Calculated properties

Task: estimate the r2SCAN on HSE06 geometries result for N at a substitutional site complexed with N at a substitutional site in cubic diamond (C) (charge +1, spin 1/2, about D3d symmetry, nucleus: C with 4 C at 1.54 Å, 4.85 Å from the atom with the most spin, mean of 6 alike).
Answer: net spin on the atom (in its Voronoi cell) 0.002 electrons

Task: estimate the r2SCAN ΔSCF on r2SCAN+rVV10 geometries result for an S atom (in C2H5S; bonded to C, and to 3 Y of the surface) of reacted EtSH (split into C2H5S (on Y) and H (on O)) on adsorbate-free Y₂O₃(111) in the bixbyite structure (at a coverage of 0.52/nm²) (remark: its lab check passed, but had no case like this; other products may be lower).
Answer: core-level S 2p3/2 binding energy (from the vacuum level of the adsorbate-free surface, calibrated to one measured line) 166.30 eV

Task: estimate the CCSD(T)//ωB97X-D3(BJ) result for the gas-phase dissociative electron attachment e⁻ + GaMe2(SiMe3) → GaMe2⁻ + SiMe3 (remark: not checked against measurements).
Answer: thermochemical threshold energy at 0 K 1.95 eV

Task: estimate the one-shot HSE06 on r2SCAN+rVV10 orbitals and geometries result for an unsupported (010) nanosheet comprising 6 cationic layers of orthorhombic Pbcn-HfO₂ (H₂O adsorbed on both surfaces at 2 per 25 Å² each, indexed to lattice parameters 4.9, 5.7 and 5.2 Å) (remark: the same calculation in r2SCAN+rVV10 missed its lab check; it may have no barrier to the lower form; only metastable).
Answer: surface energy (mean of both faces, relative to the crystal and free H2O at 0 K) 0.0 J/m² and energy change from the bare film (per H2O taken up, negative if favorable) -1.149 eV

Q: What does optB88-vdW//rev-vdW-DF2 give for RuO₄* dissociation to RuO₃* + O* on NH/Ru(101̄5) with 8.9 NH species/nm² (1.35 nm² surface supercell) (remark: the same calculation in rev-vdW-DF2 missed its lab check on clean surfaces' barriers; the layer rearranges into a higher form than its reference, and a lower one may exist; no saddle, as the path falls straight to the products; further bonds break past the saddle)?
A: The energy of the proposed path's top above the adsorbed reactant is 0.33 eV and the energy of the proposed path's top relative to the gas-phase reactant is -4.14 eV.

Q: What does ωB97X-D3(BJ) give for the pre-reaction complex of the gas-phase ligand exchange WO₂Cl₂ + AlH(CH₃)₂ → WH(O)₂Cl + Al(CH₃)₂Cl (multiplicity = 1)?
A: The W-Cl distance (bond that the reaction breaks) is 2.30 Å, the W-Cl Mayer bond order (bond that the reaction breaks) is 1.09, the Al-H distance (bond that the reaction breaks) is 1.87 Å, the Al-H Mayer bond order (bond that the reaction breaks) is 0.26, the W-H distance (bond that the reaction forms) is 1.80 Å and the W-H Mayer bond order (bond that the reaction forms) is 0.66.

Task: estimate the LAK on r2SCAN geometries result for an O atom (bonded to 2 In and 1 Zn at 1.89 to 2.15 Å) in amorphous In-Ga-Zn oxide (In:Ga:Zn = 1:2:1) (defect-free, quenched sample 6) (remark: such values missed their lab check; a learned potential made the glass).
Answer: quadrupole coupling C_Q of ¹⁷O 5.38 MHz

Task: estimate the HSE06 result for a Ca-on-Sn substitution in rutile SnO₂ (charge 0, spin 1, about C2v symmetry, nucleus: O with 2 Sn at 2.13 to 2.14 Å and 1 Ca at 2.38 Å, with the most spin, mean of 2 alike).
Answer: isotropic ¹⁷O hyperfine coupling a -24.8 MHz, axial ¹⁷O hyperfine coupling b (A∥ = a + 2b) -65.9 MHz, quadrupole coupling eQVzz/h of ¹⁷O -14.3 MHz, field-gradient asymmetry η 0.53, net spin on the atom (in its Voronoi cell) 0.906 electrons and net s spin on the atom (in its PAW sphere) 0.013 electrons

Task: estimate the r²SCAN result for C on N's site next to N on O's site in Si2N2O (Cmc21) (charge +2, C1 symmetry).
Answer: bond length C-N (at the defect) 1.331 Å and net spin moment 0 μB

Q: What does r2SCAN+rVV10 give for a wurtzite Al₀.₆₇Sc₀.₃₃N(0001) film sandwiched between two Pt(111) electrodes under short-circuit boundary conditions (8 cation planes thick, ordered alloy with zigzag chains of the rarer cation, fcc Pt strained to fit the film, abrupt single-domain model, with Ti in place of the metal of the electrode's first plane at its top interface, polarized toward the top interface, planes counted from the interface that the polarization points away from) (remark: not checked against measurements; an electrode reconstructed)?
A: The out-of-plane polar cation-anion offset in cation plane 7 is 0.46 Å and the out-of-plane polar cation-anion offset in cation plane 8 is 0.47 Å.

Q: What does RPBE//rev-vdW-DF2 give for the reaction CH2CH(O)CCH* → CHCCH(CH)O* + H* on Ir(100) (remark: not checked against measurements)?
A: The reaction energy (each species adsorbed separately) is -0.12 eV.

Q: What does r2SCAN-D4/SMD//B3LYP-D4 give for cleavage of the Si-H bond of Si(OH)-H by NH₂O⁻ in aqueous solution, at an edge of a ten-atom cage cut from bulk Si and H-terminated to mimic a (100) face (microsolvated by 3 extra waters, 1 mol/L etchant, associative route) (remark: this method missed its lab check; the change with temperature is unreliable)?
A: The log10 of the Eyring rate per bond in s⁻¹ (80 °C, 1 mol/L of etchant) is 5.7.

Task: estimate the ωB97M-V/C-PCM//B3LYP-D4 result for the aqueous reaction HCl + GeF2(OH)(OSiH3) → SiH3(OH) + GeF2Cl(OH) (undissociated molecules at 1 mol/L in pure water, no explicit solvent) (remark: checked against only a few measurements).
Answer: Gibbs energy of reaction at 25 °C -16.1 kJ/mol

Q: What does HSE06 ΔSCF give for a Hf atom (bonded to 5 O at 1.87 to 2.10 Å; 3.6 Å from the defect's centre; 4.0 Å into the amorphous HfO2 from the SiO2/HfO2 interface nearest the channel's lower face) at interstitial H (charge +1; 2.4 Å into the amorphous HfO2 from the SiO2/HfO2 interface nearest the channel's lower face) in a stack of HfO2/SiO2 on Si(110) (remark: atoms' shifts narrowly missed their lab check; one small model of the interface; without the defect, a final state kept from drawing electrons into an empty level; a final state kept from drawing electrons into an empty level; the frozen core made Hf's shifts 21% too large in test molecules)?
A: The core-level Hf 4f binding-energy shift (relative to the same atom without the defect) is 0.08 eV.

Task: estimate the RPBE//rev-vdW-DF2 result for CH₃C(CH₃)NH(ads) → CH₃C(CH₃)N(ads) + H(ads) on Al-terminated Ni₂Al₃(101̄1) (remark: the surface itself rearranges).
Answer: activation barrier from the adsorbed reactant 1.62 eV and energy of the transition state relative to the gas-phase reactant 0.27 eV

Task: estimate the PW6B95-D3(BJ)//ωB97X-D3(BJ) result for an intermediate of the gas-phase ligand exchange Ru(CH3)2Cl2 + Al(CH3)3 → Ru(CH3)3Cl + Al(CH3)2Cl (triplet, with both the old and the new bonds) (remark: not checked against measurements).
Answer: enthalpy at 298 K relative to the separated reactants -87.8 kJ/mol